Calculated properties

Within a collision-limit estimate on CCSD(T)//PBE0-D3(BJ), the gas-phase reaction GaMe3(thf) → GaMe3 + THF (thf: tetrahydrofuran) (remark: not checked against measurements) is found to have a log10 of an upper bound on the high-pressure rate constant in s⁻¹ at 200 °C of 11.2 and a log10 of an upper bound on the high-pressure rate constant in s⁻¹ at 300 °C of 12.4.
the gas-phase reaction HfCl → Hf + Cl was studied in a collision-limit estimate on CCSD(T)//PBE0-D3(BJ) (remark: not checked against measurements; spin-orbit coupling is treated only roughly), where its log10 of an upper bound on the high-pressure rate constant in s⁻¹ at 200 °C equals -37.3, its log10 of an upper bound on the high-pressure rate constant in s⁻¹ at 300 °C equals -28.2 and its log10 of an upper bound on the high-pressure rate constant in s⁻¹ at 400 °C equals -21.8.